DFT results

CdNpF6 in Fm-3m; r²SCAN+U; 4d-projected electron count per Cd site in the occupied bands: 9.9; mean energy of the filled cadmium 4d states measured from the valence band edge: -6.26 eV; 6d-projected electron count per Np site in the occupied bands: 1.1; mean energy of the filled neptunium 6d states measured from the valence band edge: -4.06 eV; 5f-projected electron count per Np site in the occupied bands: 3.6; mean energy of the filled neptunium 5f states measured from the valence band edge: -0.72 eV
F13 Tl5 Zr2 in No. 12; r2SCAN meta-GGA; 6s-projected electron count per Tl site in the occupied bands: 1.9; mean energy of the filled thallium 6s states measured from the valence band edge: -1.70 eV; 6p-projected electron count per Tl site in the occupied bands: 0.4; mean energy of the filled thallium 6p states measured from the valence band edge: -2.99 eV; 4d-projected electron count per Zr site in the occupied bands: 1.5; mean energy of the filled zirconium 4d states measured from the valence band edge: -3.88 eV
C14H13NO in No. 7; r²SCAN+rVV10; 2p-projected electron count per N site in the occupied bands: 4.1; mean energy of the filled nitrogen 2p states measured from the valence band edge: -6.31 eV
Ba1 Ge2 In2 in No. 139; r2SCAN meta-GGA; 5p-projected electron count per Ba site in the occupied bands: 6.0; DOS-weighted average of E − EF over occupied Ba 5p states: -14.23 eV; 5s-projected electron count per In site in the occupied bands: 1.1; DOS-weighted average of E − EF over occupied In 5s states: -6.10 eV; 5p-projected electron count per In site in the occupied bands: 2.2; DOS-weighted average of E − EF over occupied In 5p states: -3.66 eV
Mn4 Ni15 Ta1 in No. 123; r2SCAN meta-GGA; 5d-projected electron count per Ta site in the occupied bands: 4.1; DOS-weighted average of E − EF over occupied Ta 5d states: -3.73 eV; 3d-projected electron count per Mn site in the occupied bands: 5.7; DOS-weighted average of E − EF over occupied Mn 3d states: -2.61 eV; 3d-projected electron count per Ni site in the occupied bands: 8.8; DOS-weighted average of E − EF over occupied Ni 3d states: -2.19 eV
Ir1 Rh1 Te4 in No. 10; r²SCAN+rVV10; 4d-projected electron count per Rh site in the occupied bands: 8.4; DOS-weighted average of E − EF over occupied Rh 4d states: -2.56 eV; 5d-projected electron count per Ir site in the occupied bands: 8.1; DOS-weighted average of E − EF over occupied Ir 5d states: -2.78 eV; 5s-projected electron count per Te site in the occupied bands: 1.8; DOS-weighted average of E − EF over occupied Te 5s states: -11.54 eV
Y2Zn6Sn3 in P-62m; r2SCAN meta-GGA; 4d-projected electron count per Y site in the occupied bands: 2.4; DOS-weighted average of E − EF over occupied Y 4d states: -2.50 eV; 3d-projected electron count per Zn site in the occupied bands: 10; DOS-weighted average of E − EF over occupied Zn 3d states: -8.05 eV; 5s-projected electron count per Sn site in the occupied bands: 1.5; DOS-weighted average of E − EF over occupied Sn 5s states: -8.37 eV
B1 F9 Ge3 in No. 14; r²SCAN+rVV10; 2p-projected electron count per F site in the occupied bands: 5.5; mean energy of the filled fluorine 2p states measured from the valence band edge: -3.86 eV
Ag2 Ba3 Sn3 in No. 63; r2SCAN meta-GGA; 5p-projected electron count per Ba site in the occupied bands: 6.0; DOS-weighted average of E − EF over occupied Ba 5p states: -13.77 eV; 4d-projected electron count per Ag site in the occupied bands: 9.9; DOS-weighted average of E − EF over occupied Ag 4d states: -4.64 eV; 5s-projected electron count per Sn site in the occupied bands: 1.7; DOS-weighted average of E − EF over occupied Sn 5s states: -6.88 eV
HgZnTe2 in P-4m2; r²SCAN+rVV10; 5d-projected electron count per Hg site in the occupied bands: 10; mean energy of the filled mercury 5d states measured from the valence band edge: -7.02 eV; 3d-projected electron count per Zn site in the occupied bands: 10; mean energy of the filled zinc 3d states measured from the valence band edge: -7.15 eV; 5s-projected electron count per Te site in the occupied bands: 1.9; mean energy of the filled tellurium 5s states measured from the valence band edge: -11.35 eV
Ce2 Ni1 S4 in No. 11; r2SCAN meta-GGA; 5d-projected electron count per Ce site in the occupied bands: 1.9; 4f-projected electron count per Ce site in the occupied bands: 1.2; DOS-weighted average of E − EF over occupied Ce 4f states: -0.44 eV; 3d-projected electron count per Ni site in the occupied bands: 8.7; DOS-weighted average of E − EF over occupied Ni 3d states: -1.92 eV; 3p-projected electron count per S site in the occupied bands: 4.5
Ba1 Br6 Cs1 Np1 in No. 163; r²SCAN+U; 5p-projected electron count per Cs site in the occupied bands: 6.0; mean energy of the filled cesium 5p states measured from the valence band edge: -7.76 eV; 5p-projected electron count per Ba site in the occupied bands: 6.0; mean energy of the filled barium 5p states measured from the valence band edge: -12.38 eV; 6d-projected electron count per Np site in the occupied bands: 1.7; 5f-projected electron count per Np site in the occupied bands: 4.2
C12H11HgI2N9O in No. 2; r²SCAN+rVV10; 2p-projected electron count per N site in the occupied bands: 3.3; mean energy of the filled nitrogen 2p states measured from the valence band edge: -4.41 eV; 1s-projected electron count per H site in the occupied bands: 0.6; mean energy of the filled hydrogen 1s states measured from the valence band edge: -6.27 eV; 5p-projected electron count per I site in the occupied bands: 5.5; mean energy of the filled iodine 5p states measured from the valence band edge: -0.61 eV
Au1 Cu1 Ga1 Mg1 in No. 216; r2SCAN meta-GGA; 4p-projected electron count per Ga site in the occupied bands: 3.1; DOS-weighted average of E − EF over occupied Ga 4p states: -3.81 eV
TlPb2Cl5 in P21/c; r²SCAN+rVV10; 3p-projected electron count per Cl site in the occupied bands: 5.5; mean energy of the filled chlorine 3p states measured from the valence band edge: -1.79 eV
Fe3 Pt1 Sb8 in No. 10; r2SCAN meta-GGA; 5p-projected electron count per Sb site in the occupied bands: 3.3; DOS-weighted average of E − EF over occupied Sb 5p states: -3.25 eV
Ac1 K1 Se4 Sr2 in No. 10; r²SCAN+rVV10; 3p-projected electron count per K site in the occupied bands: 6.0; mean energy of the filled potassium 3p states measured from the valence band edge: -12.57 eV; 6d-projected electron count per Ac site in the occupied bands: 1.8; 5f-projected electron count per Ac site in the occupied bands: 0.5; mean energy of the filled actinium 5f states measured from the valence band edge: -2.13 eV; 4p-projected electron count per Se site in the occupied bands: 5.1
Sn3 Ta1 Ti12 in No. 47; r2SCAN meta-GGA; 3d-projected electron count per Ti site in the occupied bands: 2.9; DOS-weighted average of E − EF over occupied Ti 3d states: -1.20 eV; 5d-projected electron count per Ta site in the occupied bands: 4.2; DOS-weighted average of E − EF over occupied Ta 5d states: -1.41 eV; 5s-projected electron count per Sn site in the occupied bands: 1.4; DOS-weighted average of E − EF over occupied Sn 5s states: -8.27 eV
As4 Ba1 Ni2 Sr1 in No. 38; r2SCAN meta-GGA; 5p-projected electron count per Ba site in the occupied bands: 6.0; DOS-weighted average of E − EF over occupied Ba 5p states: -13.19 eV; 3d-projected electron count per Ni site in the occupied bands: 8.9; DOS-weighted average of E − EF over occupied Ni 3d states: -1.95 eV; 4s-projected electron count per As site in the occupied bands: 1.8; DOS-weighted average of E − EF over occupied As 4s states: -11.05 eV
F9 K3 Mg2 Zn1 in No. 164; r2SCAN meta-GGA; 3p-projected electron count per K site in the occupied bands: 6.0; mean energy of the filled potassium 3p states measured from the valence band edge: -9.87 eV; 3d-projected electron count per Zn site in the occupied bands: 10; mean energy of the filled zinc 3d states measured from the valence band edge: -2.38 eV; 2p-projected electron count per F site in the occupied bands: 5.8; mean energy of the filled fluorine 2p states measured from the valence band edge: -1.82 eV
Li6NBr2Cl in I4/m; r2SCAN meta-GGA; 2p-projected electron count per N site in the occupied bands: 5.1; mean energy of the filled nitrogen 2p states measured from the valence band edge: -0.19 eV; 4p-projected electron count per Br site in the occupied bands: 5.7; mean energy of the filled bromine 4p states measured from the valence band edge: -3.71 eV; 3p-projected electron count per Cl site in the occupied bands: 5.7; mean energy of the filled chlorine 3p states measured from the valence band edge: -4.72 eV
B1 Ge1 Nb3 in No. 63; r2SCAN meta-GGA; 4d-projected electron count per Nb site in the occupied bands: 4.2; DOS-weighted average of E − EF over occupied Nb 4d states: -2.54 eV; 4s-projected electron count per Ge site in the occupied bands: 1.3; DOS-weighted average of E − EF over occupied Ge 4s states: -9.47 eV; 4p-projected electron count per Ge site in the occupied bands: 2.9; DOS-weighted average of E − EF over occupied Ge 4p states: -3.43 eV
Ba1 Ga1 Ni1 Sr1 in No. 160; r²SCAN+rVV10; 5p-projected electron count per Ba site in the occupied bands: 6.0; DOS-weighted average of E − EF over occupied Ba 5p states: -14.05 eV; 3d-projected electron count per Ni site in the occupied bands: 9.0; DOS-weighted average of E − EF over occupied Ni 3d states: -1.59 eV; 4s-projected electron count per Ga site in the occupied bands: 1.6; DOS-weighted average of E − EF over occupied Ga 4s states: -6.22 eV
Ga1 Ni1 Pd1 Pt1 in No. 216; r2SCAN meta-GGA; 4s-projected electron count per Ga site in the occupied bands: 1.2; DOS-weighted average of E − EF over occupied Ga 4s states: -7.67 eV; 4p-projected electron count per Ga site in the occupied bands: 2.3; DOS-weighted average of E − EF over occupied Ga 4p states: -4.48 eV